- cubic CoNi3Se4 (#215): WC average DOS within approximately ±0.4 eV of the Fermi level 0.846 states/eV per atom, spin polarization near the Fermi level 9.86 %, largest on-site spin moment 1.024 μB